- cyclo[CCCH(O)CHCH](ads) + O(ads) → cyclo[CCCCH(O)CH](ads) + OH(ads) on Ru(101̄5): rev-vdW-DF2 (remark: this method missed its lab check) activation barrier from the separately adsorbed reactants 1.79 eV
- CH₂C* + O* → CHC* + OH* on Mo(110): rev-vdW-DF2 (remark: this method missed its lab check; only an estimate, as no saddle converged) activation barrier from the separately adsorbed reactants 1.04 eV